Simulation summary

(100) Si2CGe surface (space group No. 115), 12.2 Å thick film
functional: PBE+D3(BJ)
density of states within about 0.2 eV of the Fermi level: 0.134 states/eV per atom

(100) SnSiO4 surface (space group No. 113), 9.1 Å thick film
functional: DFT (LDA)
remark: doubtful: it includes the strain energy of another functional's geometry
surface energy: 1.43 J/m²

(010) CeLaAl2Si2 surface (space group No. 44), 4.3 Å thick film
functional: PET-OMat-S (machine-learned potential)
surface energy: 0.94 J/m²

InGaAlN3 (space group No. 156), neutral nitrogen vacancy (VN) (next to 1 Al and 3 In), 36-site supercell, all Δμ = 0 relative to the elemental phases
functional: DFT (PBE)
remark: doubtful: it includes the strain energy of another functional's geometry
formation energy: 1.63 eV